[DFT-PBE] MgCo₇O₈ (P3m1, no. 156), +1.5% [0001] uniaxial strain, lateral dimensions fixed (remark: not the ground state): largest single-site spin moment (m_max) = 2.556 μB, ΔE vs. the undeformed cell = 1.550 meV per atom, σ (uniaxial, tension positive) = 3.101 GPa
[HSE06@PBE] Ga4Se3S (P3m1): theoretical band gap = 1.7 eV
[rev-vdW-DF2] W₅Mo₂ (Fmmm, no. 69), +3.6% strain applied along the [010] axis: theoretical band gap = 0.0 eV
[DFT-PBEsol] Sr₂PbTiO₆ (P4mm, no. 99): unit-cell parameter a = 3.931 Å, mass density = 6.226 g/cc, mean distance to the closest neighbouring atom = 2.095 Å, minimum distance from Pb to any other atom = 2.100 Å
[DFT-PBE] Sn₂PtS₂Se₄, freestanding sheet, +1.6% equibiaxial in-plane strain: electron affinity χ = 4.9 eV
[PBE+D3] cubic Cs₂AgInBr₆ (remark: doubtful: the k-mesh, or the interpolation on it, may be too coarse): modulus of rigidity (Hill average) = 10.51 GPa, Hill-averaged Young's modulus = 27.84 GPa, elastic modulus C11 = 38.06 GPa, elastic modulus C12 = 20.54 GPa
[PET-OMat-S (machine-learned potential)] CoPtPdMn (Pmmm, no. 47) (remark: not the ground state): modulus of rigidity (Hill average) = 86.23 GPa, Hill-averaged Young's modulus = 214.3 GPa, Poisson's ratio from the Hill-averaged bulk and shear moduli = 0.243, speed of sound (longitudinal, polycrystalline) = 4.515 km/s, polycrystalline transverse sound velocity = 2.631 km/s, θ_D from the mean sound velocity = 361.9 K
[hybrid DFT (HSE06)] BiSbSeTe2 (Cm) (remark: doubtful: the step to a band edge, which was taken from another method's bands, may not hold here): theoretical band gap = 0.0 eV